DFT results

reaction Mo(N(CH3)2)4* → Mo(CH3NCH2)(N(CH3)2)3* + H* on Mo(321) precovered with 10.8 H per nm², slab cell with a surface area of 1.67 nm²
functional: harmonic transition-state theory on r2SCAN+rVV10//rev-vdW-DF2
remark: the same calculation in rev-vdW-DF2 missed its lab check on clean surfaces' barriers; the barrier may be too low, as DFT didn't follow the whole path; may be too fast, as any rise to the separated fragments isn't counted
log10 of the rate constant of the forward reaction in s⁻¹ at 200 °C: 8.7
log10 of the rate constant of the forward reaction in s⁻¹ at 300 °C: 9.3
log10 of the rate constant of the forward reaction in s⁻¹ at 400 °C: 9.8
log10(sr) at 300 °C, with sr the reactive sticking coefficient without blocking by the layer: 0.0

the reaction Ir(CH2CHCHCH2)(Cp)* → Ir(CH2CHCCH2)(Cp)* + H* on Ir(111) precovered with 5.6 CO per nm², 1.61 nm² cell
functional: harmonic transition-state theory on rev-vdW-DF2
remark: this method missed its lab check on clean surfaces' barriers; the barrier may be too low, as DFT didn't follow the whole path; the saddle is mainly another motion than the bond's breaking; may be too fast, as any rise to the separated fragments isn't counted
log10 of the rate constant of the forward reaction in s⁻¹ at 200 °C: 10.5
log10 of the rate constant of the forward reaction in s⁻¹ at 300 °C: 10.9
log10 of the rate constant of the forward reaction in s⁻¹ at 400 °C: 11.2

step RuOF4* + H* → RuOF3* + HF* on Ru(0001) with a preadsorbed H coverage of 11.8 nm⁻², slab cell with a surface area of 1.02 nm²
functional: harmonic transition-state theory on optB88-vdW//rev-vdW-DF2
remark: the same calculation in rev-vdW-DF2 missed its lab check on clean surfaces' barriers; the barrier may be too low, as DFT didn't follow the whole path; DFT didn't follow the whole path; may be too fast, as any rise to the separated fragments isn't counted
log10 k_fwd (s⁻¹ per site, unit coverages) at 200 °C: 5.1
log10 k_fwd (s⁻¹ per site, unit coverages) at 300 °C: 6.7
log10 k_fwd (s⁻¹ per site, unit coverages) at 400 °C: 7.8

reaction Rh(CH2CHCHCH2)(Cp)* → Rh(cyclo[CCHCHCHCH])(CH2CHCHCH2)* + H* on Rh(111)
functional: harmonic transition-state theory on rev-vdW-DF2
remark: this method missed its lab check on barriers; an adsorbate's ring lies on the surface, and has nearly left its metal
log10 of the rate constant of the forward reaction in s⁻¹ at 200 °C: 8.0
log10 of the rate constant of the forward reaction in s⁻¹ at 300 °C: 8.8
log10 of the rate constant of the forward reaction in s⁻¹ at 400 °C: 9.4
log10 of the backward rate constant in site⁻¹ s⁻¹ at 300 °C and unit coverages: 0.9